Calculated properties

Calculations on an In atom (neighbours O at 2.02, 2.12, 2.18, 2.27, 2.28 and 2.30 Å; nearest metal In at 3.00 Å) in amorphous InGaZnO4 (cooled at 270 K/ps) (defect-free, quenched sample 3) with r2SCAN ΔSCF (remark: not checked against measurements; a learned potential made the glass) yield a core-electron binding energy shift ΔCEBE of In 3d from the In mean in the defect-free film of -0.25 eV.